Simulation summary

OH⁻ attack on Si(OH)2F-H in water leading to Si–H cleavage (3 additional explicit water molecules, 1 M etchant, associative mechanism) was studied in r²SCAN-D4/SMD//B3LYP-D4 (remark: this method missed its lab check), where its ΔG‡(25 °C, largest rise from reactants or any earlier minimum) equals 42.6 kJ mol⁻¹ and its log₁₀(k_TST/s⁻¹) per bond (25 °C, [etchant] = 1 M) equals 5.3.